First-principles data

r²SCAN predicts that BaSr2Mg2 [No. 127] has an absorption cross section per unit volume of a small sphere in water from 400 to 700 nm of 36 μm²/μm³ and an absorption cross section per unit volume of a small sphere in water from 700 to 1350 nm of 8.1 μm²/μm³. r²SCAN predicts that Sr3AgGa2 [Cmmm] has a Drude plasma frequency of 4.47 eV, a v_F,rms of 6.04 ×10⁵ m/s, a bulk resistivity × electron mean free path of 16.1 ×10⁻¹⁶ Ω m², a minimum plasma energy ħω_p of 4.18 eV, a plasma frequency along the direction where it is highest of 4.87 eV and a ρλ along the most favorable axis of 14.2 ×10⁻¹⁶ Ω m². r²SCAN predicts that MgAuGa3 [No. 11] has a CIELAB lightness L* of 90, a CIELAB red-green coordinate a* of 0.00, a CIE 1976 b* coordinate of -1 and a chroma (C*_ab) of 1. r²SCAN predicts that Hf15In4Al [No. 123] has an unscreened plasma energy of the conduction electrons of 3.18 eV, a minimum unscreened plasma energy over polarizations of 3.03 eV, a lowest plasmon energy of 14.60 eV, a LSPR quality factor −ε′/ε″ (λ = 633 nm) of 0.37, a solar energy absorption of an opaque layer of 38 % and a daylight transmittance of a 10 nm film of 22 %.